Computed values

anti-CdI2-type Ti2O (P-3m1) (-2% uniaxial strain along [1-100]) was studied in GFN1-xTB (tight binding) (remark: without LO-TO splitting), where its highest optical phonon frequency at Γ equals 345 cm-1.

Within DFT-r2SCAN, Ag2FeBr4 (Cmmm) is found to have an E$_{form}$ of -0.7 eV atom⁻¹.